Computed values

compound & system & method & remark & result \\
\hline
H/GaN(0001) & reaction H* + H* → H2(g) (recombinative desorption) at two neighbouring top atoms (Al-H and Ga-H), three-quarters of the surface atoms H-terminated, A = 1.05 nm² per cell & RPBE//r²SCAN+rVV10 & not checked against measurements & ΔE_rxn (separated products) 1.79 eV; ΔE_rxn (adsorbed products, before desorption) 1.75 eV; desorption energy E_des (gaseous product) 0.04 eV \\
bare W(110) & reaction AlMe2(OiPr) → AlC4H10O* + CH3* (AlMe2(OiPr) = isopropoxodimethylaluminium) at a full inhibitor layer of butanethiol (bound by BuSH → C4H9* + S* + ½ H2; 2.7 per nm²), 1.48 nm² cell & optB88-vdW//r²SCAN+rVV10 & not checked against measurements; the inhibitors move aside, over an unknown barrier & ΔE_rxn (separated reactants → adsorbed products) -1.55 eV \\
the reaction cyclo[CH2CH2CH2CH2CH]* → cyclo[CH2CH2CH2CHCH]* + H* on Si-terminated NbSi2(10-12) & - & optB88-vdW//rev-vdW-DF2 & not checked against measurements & energy change of the surface reaction, each species adsorbed on its own 0.23 eV \\
SiH2CH3* → CH3* + SiH2* on the Si-terminated HfSi(210) surface (b < c < a) & - & r²SCAN+rVV10//rev-vdW-DF2 & not checked against measurements & energy change of the surface reaction, each species adsorbed on its own 0.71 eV \\
clean In2O3(111) surface of the bixbyite phase & ligand transfer O* + BBr3 → O-BBr2* + Br*, which hands Br to a top In atom (originally bonded to 5 O), simulation cell with a 1.78 nm² cross-section parallel to the surface & r²SCAN+rVV10 & not checked against measurements; the ligand ends on another atom & ΔE_rxn (separated reactants → product) -1.89 eV; ΔE_rxn (separated reactants → product, most favourable site found) -3.48 eV \\
methyl-terminated amorphous SiO2 with residual OH (2.8 Si-CH3 and 1.4 OH per nm²), a model of SiOCH & reaction OH* + OctPO3H2 → C8H18O3P* + H2O (OctPO3H2 = octylphosphonic acid), cell footprint 2.90 nm² & HSE06-D3(BJ)//r²SCAN+rVV10 & not checked against measurements; one patch of a glass that a learned potential made; the slab may have a lower form & ΔE_rxn (separated reactants → adsorbed products) -1.08 eV; reaction energy from the separated reactants to the separated products -0.61 eV; desorption energy E_des of the gas-phase product 0.47 eV \\
the reaction CH3CNCH3* → CH3NCCH2* + H* on Al/Ni-terminated NiAl(110) & - & RPBE//rev-vdW-DF2 & not checked against measurements & energy change of the surface reaction, each species adsorbed on its own 0.38 eV \\
amorphous HfO2 with 6.7 OH per nm² & reaction Hf(NMe2)4 → HfC8H24N4(H)* (in which the surface's O-H bond parts, with what it took from the surface in brackets; Hf(NMe2)4 = tetrakis(dimethylamido)hafnium) at a full inhibitor layer of pivalic acid (bound by tBuCOOH + OH* → C5H9O2* + H2O; 3.3 per nm²), 1.19 nm² cell & optB88-vdW//r²SCAN+rVV10 & not checked against measurements; a product has no bond to the surface, and might desorb; one patch of a glass that a learned potential made & ΔE_rxn (separated reactants → adsorbed products) 0.22 eV \\
bare Mo(110) & reaction MoO2Cl2 → MoO2Cl* + Cl* at a full inhibitor layer of C6H6 (bound by C6H6 → C6H5* + ½ H2; 2.6 per nm²), 1.54 nm² cell & optB88-vdW//r²SCAN+rVV10 & not checked against measurements; the inhibitors move aside, over an unknown barrier & ΔE_rxn (separated reactants → adsorbed products) -2.82 eV \\
a-Si3N4 with 4.3 NH2/nm² and 4.3 NH/nm² & reaction Ru(tmm)(CO)3 → Ru(tmm)(CO)2* + CO (Ru(tmm)(CO)3 = tricarbonyl(trimethylenemethane)ruthenium) at a full inhibitor layer of pivalic acid (bound by tBuCOOH + NH2* → C5H9O2* + NH3; 3.4 per nm²), less one molecule per cell,, cell footprint 1.16 nm² & rev-vdW-DF2//r²SCAN+rVV10 & not checked against measurements; its edge-sharing tetrahedra may be unusually reactive; one patch of a glass that a learned potential made; the slab has a lower form & ΔE_rxn (separated reactants → adsorbed products) 1.31 eV; reaction energy from the separated reactants to the separated products 1.31 eV \\
H2_ad → 2 H_ad on Ru(0001) & - & RPBE//rev-vdW-DF2 & not checked against measurements & energy change of the surface reaction, each species adsorbed on its own -0.66 eV \\
decomposition of surface-bound CH2CHCHO to surface-bound CH2CHCO and hydrogen adatom on Rh(111) & - & optB88-vdW//rev-vdW-DF2 & not checked against measurements & energy change of the surface reaction, each species adsorbed on its own -0.17 eV \\
AlClI3* → AlClI2* + I* step on the Al-terminated γ-TiAl(110) slab & - & rev-vdW-DF2 & this method puts whole depositions too far uphill; a bond is so stretched that an adsorbate may be little more than its pieces & energy change of the surface reaction, each species adsorbed on its own -0.63 eV \\
the reaction SiIN(C(CH3)(NCH3))(CH3)* → Me-amd* + SiI* on Si-terminated IrSi(011) (axes b < a < c) & Me-amd: N,N'-dimethylacetamidinate & rev-vdW-DF2 & not checked against measurements; an adsorbate has partly split & energy change of the surface reaction, each species adsorbed on its own 0.41 eV \\
clean Si(001)-(2×1) apart from the reaction site & reaction Cl* + H* → HCl(g) (recombinative desorption) at facing atoms of two dimer rows (Si-Cl and Si-H), cell cross-section 2.36 nm² parallel to the surface & RPBE//r²SCAN+rVV10 & not checked against measurements; a state with two lone dangling bonds may have a lower, spin-polarized form & ΔE_rxn (separated products) 1.94 eV; ΔE_rxn (adsorbed products, before desorption) 1.89 eV; desorption energy E_des (gaseous product) 0.05 eV \\
reaction CH3NCH2* → CH3NCH* + H* on Si-terminated ZrSi2(021) (axes c < a < b) & - & RPBE//rev-vdW-DF2 & not checked against measurements & energy change of the surface reaction, each species adsorbed on its own -0.37 eV \\